Formula & Case & Theory & Remark & Result \\
\hline
Ni_6 on F-terminated TiN(111), F filling every site of the next N layer & most stable of the structures adsorbed flat & r²SCAN+rVV10 & an idealized termination; the flat form isn't level & shortest Ni-Ni distance within the cluster 2.23 Å; shortest distance to a surface F atom 2.06 Å; net Bader charge on the cluster 0.69 e; net Hirshfeld spin moment on the cluster 6.6 μB; adhesion energy against the free cluster frozen in this shape (positive if bound) 1.47 eV \\
Ni3 cluster on Ir(111) & most stable of the structures adsorbed flat & r²SCAN+rVV10 & - & shortest Ni-Ni distance within the cluster 2.48 Å; shortest distance to a surface Ir atom 2.44 Å; net Bader charge on the cluster 0.77 e; net Hirshfeld spin moment on the cluster 2.7 μB; adhesion energy against the free cluster frozen in this shape (positive if bound) 8.90 eV \\
Ni_4 on unpassivated Si(100) p(2×2) (buckled-dimer reconstruction) & lowest-energy 3D or upright configuration & r²SCAN+rVV10 & may include a change of the surface itself; an atom lies within the surface; the lowest form lies wholly beneath the top layer & shortest Ni-Ni distance within the cluster 2.43 Å; shortest distance to a surface Si atom 2.14 Å; net Hirshfeld spin moment on the cluster 0.4 μB; adhesion energy against the free cluster frozen in this shape (positive if bound) 12.17 eV \\